{"formula": "amorphous InGaZnO4 (cooled at 270 K/ps)", "case": "O atom (bonded to 2 In, 1 Ga and 1 Zn; 2.65 Å from the defect) at interstitial H (charge +1; as a hydroxyl; nearest metals Ga at 2.4 Å, In at 2.6 Å, In at 2.8 Å, Zn at 2.9 Å and Ga at 3.1 Å)", "xc": "r²SCAN", "remark": "such values missed their lab check; a learned potential made the glass", "quadrupole coupling C_Q of ¹⁷O [MHz]": 2.97, "field-gradient asymmetry η": 0.81}